Calculated properties

r2SCAN run on CsEu₂Nb₃O₁₀ (space group P4/mmm, no. 123) (remark: the magnetic order is undecided) finished: net spin moment = 0.8 μB per atom
r2SCAN+D4 run on Li₄BiSe₂I₃ (space group R-3m, no. 166) finished: net spin moment = 0.0 μB per atom
r2SCAN+rVV10 run on NaNi2AlO6 (space group P2/m) finished: net spin moment = 0.0 μB per atom
r2SCAN+rVV10 run on KAsTe₂ (space group R-3m, no. 166) finished: net spin moment = 0.0 μB per atom
r2SCAN run on MnAl₂C₂ (space group P2/c, no. 13) finished: net spin moment = 0.0 μB per atom
r2SCAN run on KRuF₆ (space group R-3m, no. 166) finished: net spin moment = 0.0 μB per atom
r2SCAN+rVV10 run on Cr4As2O9 (space group P321) finished: net spin moment = 0.0 μB per atom
r2SCAN run on NbRhSb (space group F-43m) finished: net spin moment = 0.3 μB per atom
PBE run on MoH (space group P6₃/mmc, no. 194) finished: net spin moment = 0.0 μB per atom
r2SCAN run on Co₅H (space group I4/m, no. 87) finished: net spin moment = 1.5 μB per atom
r2SCAN run on AuOCl (space group R-3) finished: net spin moment = 0.0 μB per atom
PBE run on Li₂MgSn (space group P6₃/mmc, no. 194) finished: net spin moment = 0.0 μB per atom
r2SCAN run on Ta₄CoAs (space group I422, no. 97) finished: net spin moment = 0.0 μB per atom
r2SCAN run on Na2CuAlAs2 (space group Pccm) finished: net spin moment = 0.0 μB per atom
r2SCAN run on IrIn4 (space group P4/mmm) finished: net spin moment = 0.0 μB per atom
r2SCAN run on TaWB (space group Cmcm, no. 63) finished: net spin moment = 0.0 μB per atom